Calculated properties

Crystal; Symmetry; Functional; Result
CuPd8La3; R3m, No. 160; DFT-r2SCAN; "La 5d orbital occupancy per atom 2.1; lanthanum 5d band centre (filled states only, Fermi level at zero) -2.86 eV; La 4f orbital occupancy per atom 0.2; lanthanum 4f band centre (filled states only, Fermi level at zero) -2.41 eV; Pd 4d orbital occupancy per atom 9.3; palladium 4d band centre (filled states only, Fermi level at zero) -2.98 eV"
GaNi2Er2; Immm, No. 71; DFT-r2SCAN; N(EF) 0.53 per eV per atom
NaI3O8; P-4, No. 81; DFT-r2SCAN; "m* of holes parallel to the (001) plane 3.9 m0; hole effective mass along c 4.2 m0"
PdAgSrF6; P-31c, No. 163; DFT-r2SCAN; mean atomic volume 15.0 A^3/atom
Hf2FeAl3; R-3m; DFT-r2SCAN; calculated band gap in the presence of spin-orbit coupling 0.00 eV
Al9Ir3Ba2; C2/c, No. 15; DFT-r2SCAN; Fermi-level density of states g(EF) in the presence of SOC 0.35 per eV per atom
In2PtCa8; C2/m, No. 12; DFT-r2SCAN; "shear modulus G 15.8 GPa; modulus of elasticity 40.2 GPa; negative ratio of transverse to axial strain 0.27; density ρ 3.57 g/cc; B 29.0 GPa; universal anisotropy index (5G_V/GR + KV/KR − 6) 0.67"
NiNbP8; P-31c, No. 163; DFT-r2SCAN; "electric field gradient (EFG) Vzz at niobium nuclei 1.89 ×10²¹ V/m²; niobium electric field gradient (EFG) asymmetry parameter 0.00; modulus of the niobium nuclear quadrupole coupling e²Qq/h 14.6 MHz; Nb NQR frequency ν_NQR (highest line) 2.43 MHz; electric field gradient (EFG) Vzz at nickel nuclei 0.24 ×10²¹ V/m²; nickel electric field gradient (EFG) asymmetry parameter 0.00"
AuBaGe2; Cmcm, No. 63; DFT-r2SCAN; mean atomic volume 26.3 A^3/atom
InLi2NaBr6; R3, No. 146; r2SCAN+rVV10; "electric field gradient (EFG) Vzz at sodium nuclei 0.096 ×10²¹ V/m²; sodium electric field gradient (EFG) asymmetry parameter 0.00; modulus of the sodium nuclear quadrupole coupling e²Qq/h 0.240 MHz; Na NQR frequency ν_NQR (highest line) 0.120 MHz; electric field gradient (EFG) Vzz at indium nuclei 0.041 ×10²¹ V/m²; indium electric field gradient (EFG) asymmetry parameter 0.00"
Tl2Cd3F8; C2/m; DFT-r2SCAN; "electron eff. mass (12° off the (100) normal) 0.42 m0; electron effective mass at 12° from the c axis 0.67 m0; electron effective mass along the b axis 0.81 m0"
In2Zn2Y; I4/mmm, No. 139; DFT-r2SCAN; "average Y Bader charge 1.65 e; average Zn Bader charge -0.55 e; average In Bader charge -0.27 e"
Ca2Ir2Cu; Immm; DFT-r2SCAN; "reflection dip wavelength λ_dip 580 nm; reflectance at the local minimum of the reflection spectrum 41 %"
TiCu3O4; P2/m, No. 10; r2SCAN+U; "Cu 3d orbital occupancy per atom 9.5; centre of gravity of the occupied Cu 3d states with respect to the top of the valence band -1.84 eV; Ti 3d orbital occupancy per atom 1.9; centre of gravity of the occupied Ti 3d states with respect to the top of the valence band -5.01 eV; O 2p orbital occupancy per atom 5.1; centre of gravity of the occupied O 2p states with respect to the top of the valence band -4.65 eV"
CuNiNb; P6/mmm, No. 191; DFT-r2SCAN; "imaginary part of the interband dielectric function at 0.5 eV 64; imaginary part of the interband dielectric function at 0.75 eV 35; imaginary part of the interband dielectric function at 1 eV 26; imaginary part of the interband dielectric function at 1.25 eV 31; imaginary part of the interband dielectric function at 1.5 eV 32; imaginary part of the interband dielectric function at 2 eV 31"
KLaN4H8; C2/c, No. 15; r2SCAN shifted to the HSE06 gap; "direct absorption edge (α = 1 μm⁻¹) 4.36 eV; calculated onset–gap separation (E_onset − E_gap) 0.34 eV; direct absorption edge (α = 10 μm⁻¹) 5.41 eV; optical absorption coefficient for vertical transitions at a wavelength of 589 nm 0.00 per μm; limiting efficiency of a 0.5-micrometre-thick solar cell based on the direct absorption spectrum 0.0 %"